{"formula": "LuBiSe3", "sg": "P21/m", "xc": "HSE06", "calculated band gap [eV]": 1.73}
{"formula": "Rb2SeCl6", "sg": "Fm-3m", "xc": "r2SCAN", "calculated band gap [eV]": 2.67}
{"formula": "NaCdOF", "sg": "P4/nmm", "xc": "r2SCAN", "calculated band gap [eV]": 0.94}
{"formula": "S2O4Cl2", "sg": "P1, #1", "xc": "rev-vdW-DF2", "calculated band gap [eV]": 3.89}
{"formula": "Pb2ZnF6", "sg": "P21/c, #14", "xc": "HSE06", "calculated band gap [eV]": 6.09}
{"formula": "Mg2ZnNiO4", "sg": "P4/mmm", "xc": "PBE", "calculated band gap [eV]": 0.98}
{"formula": "KLiMoO4", "sg": "P63", "xc": "an optimally tuned hybrid with spin-orbit coupling", "calculated band gap [eV]": 7.61}
{"formula": "vanadyl trifluoride (VOF3)", "sg": "Imm2, #44", "xc": "r2SCAN+D4", "calculated band gap [eV]": 3.33}